Computed values

compound & space group & system & functional & remark & result \\
\hline
gaseous PbOF2⁻ & - & doublet, anion of: difluorooxolead & ωB97X-D3(BJ) & - & Pb-O internuclear distance 2.177 Å; Pb–F distance (center to ligand) 2.118 Å; θ(F–Pb–F) 95 °; smallest angle subtended at lead by its fluorine and oxygen neighbours 97 °; maximum F-Pb-O angle 98 ° \\
h-BN-like AlN with 16.7% La substitution on the cation sublattice, layers constrained to be planar & - & wz (0001) in-plane lattice, ε_∥ = -1%, 1 SQS, Al40La8N48 & r2SCAN+rVV10 & the same calculation in HSE06 missed its lab check & computed bandgap (counting any defect levels) 2.08 eV \\
amorphous In2O3 & - & O atom (bonded to 3 In; to 4 In without the defect; 3.05 Å from the defect) at interstitial H (charge -1; as a hydroxyl; nearest metals In at 2.6 Å, In at 2.7 Å, In at 2.8 Å, In at 2.9 Å and In at 2.9 Å) & HSE06 on r2SCAN geometries & such values missed their lab check; a learned potential made the glass; it may ionize in a larger cell; metals trap two of the electrons, and in HSE06 such forms are almost never as stable as charge +1; includes a lasting rearrangement of the glass & electric quadrupole coupling constant C_Q of the O-17 nucleus 4.46 MHz \\
amorphous InGaZnO_x (In/Ga/Zn molar ratio 2/1/3) & - & Ga atom (neighbours O at 1.80, 1.85 and 1.89 Å; nearest metal Zn at 2.73 Å; 2.25 Å from the defect) with the most spin in its sphere at an O vacancy holding one H (charge 0; as H on metal; the missing O was bonded to 2 In, 1 Ga and 1 Zn; nearest metals Zn at 2.1 Å, In at 2.2 Å, In at 2.2 Å, Ga at 2.2 Å and Zn at 3.4 Å) & LAK on r2SCAN geometries & a learned potential made the glass; this form is never the stable one in HSE06 & s-orbital spin population in the atom's PAW sphere 0.054 electrons; p-projected spin density integrated over the atomic PAW sphere 0.089 electrons; d component of the site-projected spin magnetisation (PAW sphere) 0.009 electrons \\
a-Si3N4 surface bearing 4.3 NH2 groups and 4.3 NH groups per nm² & - & reaction N-H* + Hf(OiPr)4 → N-Hf(OiPr)3* + iPrOH (Hf(OiPr)4 = tetraisopropoxohafnium) at a full inhibitor layer of acetylacetone (enol) (bound by Hacac + NH2* → C5H7O2* + NH3; 3.4 per nm²), less one molecule per cell,, 1.16 nm² of surface per supercell & ωB97M-V//r2SCAN+rVV10 & not checked against measurements; its edge-sharing tetrahedra may be unusually reactive; one patch of a glass that a learned potential made; the slab has a lower form & overall reaction energy, separated reactants to separated products 0.66 eV \\
solid Ca(C9H10BN6)2 (C9H10BN6 has SMILES c1cnn([BH-](n2cccn2)n2cccn2)c1) & - & molecular solid in P21/c, primitive cell of 4 formula units, assumed to pack like the corresponding strontium compound & PBE0-D4//rev-vdW-DF2 & the same calculation in rev-vdW-DF2 missed its lab check on differences between like compounds & E_sub (no ZPE or thermal corrections) 155.0 kJ/mol; ΔH_subl at 298 K (est., static energy less 2RT) 150.0 kJ/mol; D4 contribution to ΔE_sub (static) 170.1 kJ/mol \\
trivalent Si center back-bonded to two N atoms and one O atom near the Si(001)/Si4O5N2 interface & - & 4.1 Å into the amorphous Si4O5N2 from interface 1, total charge 0, reaction: Si• + HCl → Si-Cl + H & r²SCAN & one path at one site in one model; the released atom ends up bonded, not free; a doubtful saddle; no saddle lies above both ends; not checked against measurements & energy barrier from the initial state to the transition state 0.00 eV \\
electron-induced cleavage of a free CH3CF2CH3 molecule into neutral CH3CF2, the CH3⁺ fragment ion and 2 outgoing electrons & - & parent molecule: 2,2-difluoropropane & r2SCAN-D4//ωB97X-D3(BJ) & - & 0 K thermochemical limit for the reaction 13.84 eV \\
alpha-quartz SiO2 & - & Re substituting for Si (Re_Si), total spin moment of 4 μB in the -1 charge state and 3 μB in the -2 charge state, with a metastable structure in the -2 charge state & HSE06 & the spin is unsure; one vibration describes it poorly; such values missed their lab check & S_HR in charge state -1, from the geometry of charge state -2 140; effective phonon frequency ħΩ for charge state -1 in the -1/-2 configuration coordinate diagram 18 meV; S_HR in charge state -2, from the geometry of charge state -1 41; effective phonon frequency ħΩ for charge state -2 in the -1/-2 configuration coordinate diagram 24 meV; full width at half maximum of the emission band at 0 K for hole capture at charge -2 0.59 eV \\
InGaZnO4 & P2/m & Ga on Zn's site next to Mg on Zn's site, Ga and Zn ordered in rows, charge +1 & r²SCAN & such values missed their lab check, which had only other elements & initial-state Ga 2p core-level binding energy shift relative to the pristine crystal for an atom 1.7 Å from the defect center 0.61 eV; initial-state Ga 2p core-level binding energy shift relative to the pristine crystal for an atom 2.8 Å from the defect center 0.56 eV; initial-state Zn 2p BE shift vs. pristine bulk (one atom at 3.6 Å from the defect center, lower-valued of 2 distinct environments there) 0.36 eV; initial-state Zn 2p core-level shift (CLS, binding-energy scale) from pristine bulk for one atom in the shell 3.6 Å from the defect center, higher in value of the shell's 2 site classes 0.47 eV; initial-state Ga 2p BE shift vs. pristine bulk (one atom at 4.3 Å from the defect center, lower-valued of 2 distinct environments there) 0.29 eV; initial-state Ga 2p core-level shift (CLS, binding-energy scale) from pristine bulk for one atom in the shell 4.3 Å from the defect center, higher in value of the shell's 2 site classes 0.50 eV \\
iPrOH adsorbed on bare Ge(100), with buckled dimers (p(2×2)) & - & not dissociated, surface concentration 0.78E14 cm-2 & HSE06-D3//r2SCAN+rVV10 & the same calculation in r2SCAN+rVV10 missed its lab check & adsorption energy (negative if bound) -1.04 eV \\
intermediate in the aqueous cleavage of the Si-O bond of Si(OSiH3)2(OH)-OSiH3 (a cluster model of SiO2) by water (helped by HF) & - & 3 further explicit waters, etchant at 1 mol/L, associative path; at this point: adduct & ωB97M-V/SMD//B3LYP-D4 & - & Wiberg bond index of the Si–O bond to the leaving group 0.68; intrinsic atomic orbital (IAO) charge on the Si center 1.88 e; IAO charge on the leaving O -1.01 e \\
gaseous Rh(CO)(PH3)⁺ & - & singlet, cation of: carbonyl(phosphine)rhodium & r2SCAN-D4//ωB97X-D3(BJ) & a ground state's spin is unsure & singlet–triplet splitting ΔE_ST (triplet minus singlet, no ZPE) 0.38 eV \\
bare CoSi2(111), ending in a Si-Co-Si trilayer & - & Cl atom (in BCl2; bonded to B) of reacted BCl3 (split into BCl2 (on Co and Si) and Cl (on Co and Si)), coverage 0.91 per nm² & r2SCAN ΔSCF on r2SCAN+rVV10 geometries & not checked against measurements; other products may be lower & Cl 2p3/2 binding energy shift relative to Cl bonded to B in gas-phase BCl3 (work function of the adsorbate-free surface added) -2.60 eV; initial-state contribution to the Cl 2p3/2 core-level shift relative to Cl bonded to B in gas-phase BCl3, with the work function of the adsorbate-free surface added 0.05 eV; Cl 2p3/2 final-state shift (screening part only) vs. B-bonded Cl in BCl3(g), after adding the adsorbate-free surface work function -2.65 eV \\
gaseous BCl(OiPr) & - & name: chloro(isopropoxo)boron & ωB97M-V//ωB97X-D3(BJ) & - & B 2s component of the MO emptied upon vertical ionization 32 %; B 2p component of the MO emptied upon vertical ionization 32 %; Cl 3p component of the MO emptied upon vertical ionization 16 %; O 2p component of the MO emptied upon vertical ionization 9 %; proportion of the orbital vacated on vertical ionisation lying outside the occupied shells of the free atoms 10 %; hole-orbital RMS radius (vertical ionisation) 1.5 Å \\
MgO & Fm-3m & N on O's site, charge +2, spin 1/2, about C2v symmetry & PBEsol on HSE06 geometries & this charge is never the stable one & spin population summed over all Mg atoms 0.05 electrons; spin population summed over all N atoms 0.64 electrons; spin population summed over all O atoms 0.31 electrons \\
CH3CH(CH3)OH* → CH3CH(CH3)O* + H* on Ru(0001) & - & - & rev-vdW-DF2 & not checked against measurements & Δ_rE for separately adsorbed species -0.79 eV \\
V_O–H complex near the a-HfO2/a-InGaZnO4 interface & - & d_int = 5.7 Å (in a-HfO2, from interface #1) & HSE06 & one site in one model & total spin magnetization in charge state +2 1 μB; shortest bond length of the H atom, to Hf, charge state +2 2.303 Å; intrinsic atomic orbital (IAO) partial charge of H in charge state +2 -0.02 e; Hirshfeld spin on the main spin-bearing atom, H, q = +2 0.33 μB \\
amorphous oxide of Ga and Zn in the atomic ratio 1:1 & - & O atom (bonded to 3 Ga; 3.19 Å from the defect) at an O vacancy holding two H (charge +2; as one H on metal and a hydroxyl; the missing O was bonded to 2 Ga and 2 Zn; nearest metals Ga at 1.8 Å, Zn at 2.6 Å, Zn at 2.9 Å, Ga at 3.0 Å and Zn at 3.1 Å) & r²SCAN & not checked against measurements; a learned potential made the glass; without the cell's charged background, about 0.2 eV higher per unit of positive charge; with the core hole its sign may differ & initial-state ΔBE(O 1s) vs. the O mean in the defect-free film 0.70 eV; initial-state O 1s core-level binding energy shift relative to the same atom in the defect-free structure -0.07 eV \\
gas-phase reaction InMe2(NEtMe) → InHMe2 + MeN=CHMe & - & - & transition-state theory on CCSD(T)//PBE0-D3(BJ) & not checked against measurements & log10(k∞/s⁻¹) at 200 °C -2.2; log10(k∞/s⁻¹) at 300 °C 0.5; log10(k∞/s⁻¹) at 400 °C 2.4 \\
PtI2* dissociation to PtI* + I* on Si-terminated PtSi(011) (cell axes ordered b < a < c) & - & - & RPBE//rev-vdW-DF2 & this method puts whole depositions too far uphill & Δ_rE for separately adsorbed species -0.48 eV \\
gas-phase dissociative ionization e⁻ + Zr(NCO)(OMe)3 → Zr(OMe)3 + NCO⁺ + 2 e⁻ & - & - & r2SCAN-D4//ωB97X-D3(BJ) & not checked against measurements & 0 K thermochemical limit for the reaction 16.84 eV \\
gaseous GeH3(CF3)⁻ & - & doublet, anion of: (trifluoromethyl)germane & ωB97X-D3(BJ) & the ion is at best metastable & Hirshfeld charge on Ge -0.12 e; least positive hydrogen partial atomic charge (Hirshfeld) -0.17 e; maximum Hirshfeld partial charge among the H atoms -0.13 e; Hirshfeld partial charge of the trifluoromethyl (CF₃) ligand -0.45 e; Hirshfeld spin density on Ge 0.55; minimum H atomic spin population (Hirshfeld) 0.00 \\
SiOH* dissociation to OH* + Si* at the Si-terminated Mo5Si3(110) surface & - & - & rev-vdW-DF2 & not checked against measurements & Δ_rE for separately adsorbed species 0.37 eV \\
4H-SiC & No. 186 & Cl–P complex (Cl_C–P_C), 4H polytype, charge -1, C1 symmetry, local vibrational mode: the 2nd highest of 2, in a phonon gap & RPBE at r2SCAN's lattice & its lab check passed, but had no case like this & ω_harm 635 cm^-1 \\
bare TiSi2(001) in the C54 phase & - & tetrakis(dimethylamido)hafnium adsorbed on a full inhibitor layer of acetic acid (bound by AcOH → C2H3O2* + H*; 3.2 per nm²), 1.57 nm² of surface per supercell & transition-state theory on rev-vdW-DF2//r2SCAN+rVV10 & not checked against measurements; the slab has a lower form; with estimated vibrations & Arrhenius activation energy E_a,des for desorption of the intact molecule, T = 250 °C 0.68 eV; common logarithm of k_des in s⁻¹ for the molecularly adsorbed species leaving intact at 150 °C 11.0; common logarithm of k_des in s⁻¹ for the molecularly adsorbed species leaving intact at 250 °C 12.6 \\
gaseous ZnEt2(py) & - & name: diethyl(pyridine)zinc & B2GP-PLYP-D3(BJ)//ωB97X-D3(BJ) & not checked against measurements & vertical ionisation energy (VIE) 7.68 eV; adiabatic ionization potential 6.80 eV; adiabatic electron affinity 0.34 eV; VDE (anion) 0.62 eV \\
Rh(111) with its terrace covered by 6.0 Cl per nm² & - & etch step *RhCl + *Cl → RhCl2(g) (the Rh is an adatom, and takes Cl from the terrace), periodic surface cell, 0.99 nm² in area & rev-vdW-DF2//r2SCAN+rVV10 & not checked against measurements; another form of the site takes a further ligand with no barrier; its electronic state is in doubt; other bonds change too; r2SCAN+rVV10's magnetism here may be an artefact; the open-shell product is less sure & reaction energy to the separated products 3.08 eV \\
free-standing ZrO2 slab (parent phase: monoclinic P21/c, orientation: (011), cation layers: 8) & - & 38 Å² surface cell, 2 H2O added to each of the top and bottom faces & r2SCAN+rVV10 & this method missed its lab check & γ_surf (mean of both faces, relative to the crystal and free H2O at 0 K) 0.26 J m⁻²; [E(slab + n H2O) − E(bare slab) − n E(H2O)]/n -1.821 eV \\
reaction 4 CoAl(s) + Co(Me-amd)2(g) → 4 AlN(s) + 5 Co(s) + 7/2 C(s) + 9/2 CH4(g) & - & Me-amd: N,N'-dimethylacetamidinate & optB88-vdW//rev-vdW-DF2 & this method missed its lab check, putting depositions too far uphill & electronic energy change of the reaction, ΔE -12.29 eV; free energy of reaction, ΔG_r, at 200 °C and a partial pressure of 1 bar for each gas -14.07 eV; free energy of reaction, ΔG_r, at 300 °C and a partial pressure of 1 bar for each gas -14.35 eV; free energy of reaction, ΔG_r, at 400 °C and a partial pressure of 1 bar for each gas -14.63 eV \\
ferroelectric Pca2_1 Hf0.5Zr0.5O2(001) film sandwiched between Zr-terminated ZrN(111) electrodes under short-circuit conditions & - & NaCl-type ZrN strained onto a cation-ordered film of 8 cation planes, sharp-interface monodomain model, polarization relative to the cubic CaF₂-type structure & spin-polarized r2SCAN+rVV10 on geometries relaxed without spin & the same calculation in HSE06 missed its lab check; the electrode is strained by up to 6.7%; a band edge is near the Fermi level in r2SCAN+rVV10, so carriers may spill into the film & electron Schottky barrier height with polarization pointing away from the interface 0.87 eV; electron Schottky barrier height with polarization pointing toward the interface 0.17 eV; hole barrier Φ_h at the interface with negative bound polarization charge 3.71 eV; p-type SBH (polarization into the interface) 4.41 eV \\
reaction Cu(acac)2* → Cu(acac)* + acac* on Al-terminated θ-CuAl2(001) precovered with 10.9 O per nm² & - & 1.83 nm² cell, acac: acetylacetonate & harmonic transition-state theory on rev-vdW-DF2 & this method missed its lab check on clean surfaces' barriers; the layer has a lower arrangement that the search missed; the surface itself rearranges; counts from the reactant's rearranged layer; the top may be too high, as its layer is in a higher form than the reactant's; only an estimate, as no saddle converged; further bonds break past the saddle & log10 γ (reaction probability per gas-phase collision with the surface, no blocking by the layer, 300 °C) 0.0 \\